Simulation summary

| compound | symmetry | case | method | remark | result | experiment |
|---|---|---|---|---|---|---|
| monoclinic GaSbO4 | No. 14 | - | r2SCAN meta-GGA | - | lattice constant a 5.514 Å; lattice constant b 4.626 Å; lattice constant c 5.552 Å; density 6.536 g/cm³; mean distance to the nearest neighbour 1.967 Å; β of the conventional cell 113.6 ° | GaSbO4 (rutile, P42/mnm): density 6.54 g/cm³ |
| CsYCdBr6 | P312 | - | vdW-DF3-opt2 | doubtful: it relaxed to a cell whose proportions differ from the given one's by over 8% | lowest optical phonon at the zone centre (negative if imaginary) 16.95 cm⁻¹ | - |
| InAl3PSb3 | R3m | - | SCAN | - | computed band gap 0.78 eV | - |
| 1T-TiS2 | P-3m1 | +1.2% shear strain between [1-100] and [11-20] | GFN1-xTB (tight binding) | without LO-TO splitting | highest zone-center phonon frequency 312 cm⁻¹ | - |
| KHg2AlS4 | I222 | at 0.5 GPa | HSE06 hybrid DFT | - | computed band gap 2.62 eV | - |
| cubic NiSb2 | No. 225 | - | DFT (PBEsol) | - | density of states within about 0.2 eV of the Fermi level 0.342 states/eV per atom; mean Fermi velocity 5.813 10⁵ m/s; shear modulus (Hill average) 24.21 GPa; Young's modulus (Hill average) 67.09 GPa; elastic constant C11 178.5 GPa; elastic constant C12 57.03 GPa | - |
| cubic TiRhAs | No. 216 | - | DD-PBE0 | - | computed band gap 1.18 eV | - |
| hexagonal MnGe | No. 191 | - | r2SCAN meta-GGA | - | net magnetic moment 1.10 μB per atom | MnGe (B20, P213): saturation moment per atom 0.95 μB (in a saturating field, 5 K, approximate; field-induced technical saturation above about 13 T, helimagnet, magnetization curves) |
| monoclinic MgZn2PBr3 | No. 6 | - | DFT (PBEsol) | without LO-TO splitting | highest zone-center phonon frequency 398 cm⁻¹ | - |
| MoPt2-type WPt2 | - | +2% (001) biaxial strain | DFT (PBEsol) | - | lowest optical phonon at the zone centre (negative if imaginary) 101.4 cm⁻¹ | - |
| monoclinic Fr2Cs3NaH6 | No. 8 | - | r2SCAN+SOC | - | hole mass (harmonic mean over directions) 1.100 m_e | - |
| monoclinic InAlCl6 | No. 5 | - | HSE06+D3 | - | computed band gap 5.31 eV | - |
| trigonal SrZrP2O8 | No. 147 | - | HISS+SOC | - | elastic constant C13 29.17 GPa; elastic constant C33 90.32 GPa; elastic constant C44 48.05 GPa; Poisson's ratio (Hill average) 0.258; longitudinal speed of sound in a polycrystal 6.066 km/s; transverse speed of sound in a polycrystal 3.467 km/s | - |
| tetragonal HfPS | No. 129 | - | HSE06 hybrid DFT | - | computed band gap 0.00 eV | - |
| trigonal InAl2AsP2 | No. 156 | - | DFT (PBEsol) | - | bulk modulus 75 GPa | - |
| Cd4Zn2Se5Te | P3m1 | at 0.5 GPa | r2SCAN meta-GGA | - | lowest optical phonon at the zone centre (negative if imaginary) 21.33 cm⁻¹ | - |